Simulation summary

crystal	symmetry	system	method	atomic volume [A^3/atom]
La₂CoTiO₆	P4/mmm	-	PET-OMat-S (machine-learned potential)	12
WMoO6	P21	-2% biaxial strain in the (001) plane	PBE	14
SnZnO2	Pm	-	PBE+D3(BJ)	18
RuNiAl₄	R-3m	-	PET-OMat-S (machine-learned potential)	16